DFT results

| crystal | space group | experiment | method | result |
|---|---|---|---|---|
| RhIn2 | P4/mmm, #123 | - | rSCAN | DOS within ~0.4 eV of EF 0.468 states/eV per atom |
| A15 Mo3Si | - | band gap = 0 eV (a metal, no gap) | PBEsol+SOC | calculated band-gap energy 0.00 eV |